Calculated properties

Q: What does HSE06 hybrid DFT give for the N–Nb complex (N_O–Nb_Hf) in monoclinic hafnium(IV) oxide (space group P21/c) (charge +1, spin 1/2, on the O site with 3 Hf at a mean 2.08 Å, about C1 symmetry, nucleus: O with 3 Hf at 2.02 to 2.16 Å, 2.8 Å from the atom with the most spin) (remark: this charge is never the stable one)?
A: The ¹⁷O isotropic hyperfine coupling constant is -9.28 MHz, the uniaxial hyperfine constant b of the oxygen-17 nucleus (A∥ = a + 2b) is -4.78 MHz, the oxygen-17 quadrupole coupling constant (QCC) is 0.92 MHz, the asymmetry parameter η is 0.87, the spin-up minus spin-down electron count in the atom's Voronoi cell is 0.028 electrons and the s-orbital spin population in the atom's PAW sphere is 0.001 electrons.